Simulation summary

YGe3 [Cmcm, orthorhombic] | r²SCAN | bulk modulus B: 80 GPa
Zr2TiNi3PdAs4 [Pm] | r²SCAN | g(EF): 0.21 per eV per atom
NaCaBiF6 [P3, trigonal] | r²SCAN | hole effective mass mh* in the (001) plane: 1.7 mₑ | hole effective mass along [001]: 2.1 mₑ
Sr2TiPt4Sn3 [P-4m2] | r²SCAN | Sr-4d N(EF) per eV per Sr atom: 0.38 | Ti-3d N(EF) per eV per Ti atom: 0.75 | Pt-5d N(EF) per eV per Pt atom: 0.23 | Sn-5s N(EF) per eV per Sn atom: 0.035 | Sn-5p N(EF) per eV per Sn atom: 0.49
Cu3AmTe3 [R-3, rhombohedral] | r²SCAN | N(EF) including spin-orbit coupling: 0.57 per eV per atom
C13H8AgF3N4O3S2 [P-1, triclinic] | r²SCAN+rVV10 | elastic stiffness C11: 86.4 GPa | elastic stiffness C12: 28.0 GPa | elastic stiffness C13: 32.3 GPa | elastic stiffness C22: 21.4 GPa | elastic stiffness C23: 16.0 GPa | elastic stiffness C33: 37.8 GPa
CuFeIBr3 [P1, triclinic] | r²SCAN+U+rVV10 | number of electrons in occupied 3d states per Cu atom: 9.8 | copper 3d band centre (filled states only, valence band top at zero): -0.91 eV | number of electrons in occupied 3d states per Fe atom: 6.0 | iron 3d band centre (filled states only, valence band top at zero): -6.05 eV | number of electrons in occupied 5p states per I atom: 5.4 | iodine 5p band centre (filled states only, valence band top at zero): -2.20 eV
KMnTeO6 [P312] | r²SCAN | effective mass of conduction electrons within the a–b plane: 1.8 mₑ | c-axis electron effective mass: 16 mₑ
CaLaOsO6 [P312, trigonal] | HSE06 | max. abs. magnetic moment per Os atom (within atomic spheres): 0.44 μB
La8RuAu5 [I-4, tetragonal] | r²SCAN | atomic volume: 28.9 A^3/atom
K6CdO4 [P63mc] | r²SCAN + spin-orbit coupling | spin-orbit-induced spin splitting in the valence band: 10 meV | conduction band spin-splitting energy: 0.00 meV
BaPd5 [P6/mmm, hexagonal] | r²SCAN | formation energy: -0.36 eV/atom